* ordered AuGaS1.5Se0.5 (Pm, no. 6): PBE volume 19 Å³/atom
* ordered Ge0.25Si0.75O2 (C2, no. 5), -1.5% biaxial strain in the (001) plane: PET-OMat-S+D3(BJ) (machine-learned potential) volume 14 Å³/atom